Simulation summary

Mg₂Cd₂Se₃Te/In₂PAs (ε = −0.6%, cation-first stacking, P–Zn pairs) by VASP (LAK) (remark: positive if it keeps its carrier in the second material) → valence band offset 0.960 eV, conduction band offset -0.0154 eV
PaReO6 [Fd-3m], (101) surface by DFT-r2SCAN → ionization potential 7.55 eV
Sr2HfSiO6 [Fm-3m] by r2SCAN+rVV10 → volume 11.5 Å³ per atom
NbLa₂LiO₆ [No. 14] by DFT-r2SCAN → volume 12.9 Å³ per atom
dimer-reconstructed HO–Si(NH)(O)–O–Si–SH surface (strain: +0.5%) by DFT-PBE → strain and crowding energy 0.88 eV per dimer
ZrLaGe [No. 139] by r2SCAN+rVV10 → volume 25.7 Å³ per atom
BiRbF₄ [No. 141] by DFT-r2SCAN → volume 17.4 Å³ per atom
Σ5(210) grain boundary in iridium with co-segregated beryllium and zirconium by DFT-PBE → work of separation 4.88 J/m², segregation energy -1.50 eV per solute, embrittling potency -0.260 eV per solute, segregation energy of the least bound solute -1.68 eV
Pd(100) homoepitaxy at 480 K and a deposition rate of 0.05 ML/s by PBE barriers and bonds in kinetic Monte Carlo → log10 of the islands per cm² 12.06, seed left bare at 1 ML 4.85 %
3-fold coordinated V_O in HfO₂ for Δμ(O) = −2 eV by VASP (PBEsol, Makov-Payne) (remark: Fermi level 2 eV below the conduction edge) → formation energy 2.81 eV
WCuTlS₄ [No. 82] by DFT-HSE06 → calculated least direct gap 2.66 eV
(Be, Te)-codoped GaAs (10^20.3 and 10^18.2 cm⁻³, respectively) grown at 900 °C and an anion share of 0.55 by VASP (PBEsol) → log10 of the holes per cm³ 20.30, log10 of the solubility per cm³ 20.82, supersaturation -0.344 eV